Simulation summary

Compound & Space group & Functional & Result \\
\hline
Ni2AgAl3 & P3m1 & MACE-MPA-0 (machine-learned potential) & lowest zone-center optical phonon frequency (negative if imaginary) 52.91 cm-1 \\
tetragonal ordered Sr$_{0.5}$Ca$_{0.5}$Se$_2$ & P4/nbm & PBEsol & strong-absorption onset (α = 10 μm⁻¹) 1.936 eV; R(589 nm) 36.04 %; refractive index n (λ = 589 nm) 3.654; refractive index n (λ = 193 nm) 2.050; extinction coefficient k at 193 nm 2.135 \\
Ga4Y3N7 & R3m & HSE06 & ΔE$_f$ -0.68 eV atom⁻¹ \\
monoclinic Ca$_2$Ge$_4$Se$_3$S$_3$ & P2/m & HSE06 & ΔE$_f$ -0.78 eV atom⁻¹ \\